monoclinic In₅NP₂As₂ (Cm), neutral vacant indium site (site 3 of 5), 30-site supercell, all Δμ = 0 relative to the elemental phases / PBEsol / defect formation energy: 2.51 eV